According to r²SCAN+rVV10, a C atom (in CF2; bonded to 2 F, and to 2 Si of the surface) of reacted CF2 (inserted into a surface Si-Si bond) on Si(100)-(2×1) with the dangling bond of every dimer atom saturated by one F (0.85 nm⁻² coverage) (remark: other products may be lower) has a bond length C-F of 1.39 Å, a bond length C-Si (to the surface) of 1.94 Å and a height above the adsorbate-free surface's top heavy atom of -0.5 Å.

At the r²SCAN+rVV10 level, a C atom (in C4F4; bonded to F and 2 C) of reacted hexafluorobutadiene (split into C4F4 (on Hf and O) and 2 × F (on Hf)) on HfO<sub>2</sub>(001) (monoclinic, clean surface) (0.95 nm⁻² coverage) (remark: the surface is metastable, as it has a lower form; other products may be lower) shows a bond length C-F of 1.34 Å, a shortest bond length C-C of 1.34 Å, a longest bond length C-C of 1.45 Å and a height above the adsorbate-free surface's top heavy atom of 1.5 Å.

According to r²SCAN+rVV10, a C atom (in C5HF4O2; bonded to 2 F and C; one of 2 alike) of reacted hexafluoroacetylacetone (enol) (split into C5HF4O2 (on Ti), 2 × F (on Ti) and H (on Ti)) on clean (0001) surface of titanium (0.84 nm⁻² coverage) (remark: other products may be lower) has a bond length C-F of 1.32 Å, a bond length C-C of 1.33 Å and a height above the adsorbate-free surface's top heavy atom of 3.4 Å.